Calculated properties

Calculations on BaSrSeSO8 (P3m1, no. 156) with r2SCAN+D3(BJ)-ATM yield an atomic volume of 17.6 Å^3/atom.